Bi2La2Sr in P4/mbm, no. 127 / r2SCAN+rVV10 / number of 5d electrons per lanthanum atom in filled states: 2.2 / lanthanum 5d band centre (filled states only, Fermi level at zero): -1.82 eV / number of 4f electrons per lanthanum atom in filled states: 0.2 / lanthanum 4f band centre (filled states only, Fermi level at zero): -1.42 eV / number of 6s electrons per bismuth atom in filled states: 1.6 / bismuth 6s band centre (filled states only, Fermi level at zero): -10.74 eV
Zn2BaP2 in I4/mmm, no. 139 / GW (G0W0 from HSE06) / calculated E_g: 0.83 eV
Bi8Ni8SI in P4, no. 75 / r2SCAN / magnitude of C_Q(I): 376 MHz / highest I NQR frequency: 113 MHz
La6CoNiAg2 in R-3 / r2SCAN / volume-normalized absorption cross section of a small nanosphere in water (400–700 nm): 22 μm²/μm³ / volume-normalized absorption cross section of a small nanosphere in water (700–1350 nm): 5.6 μm²/μm³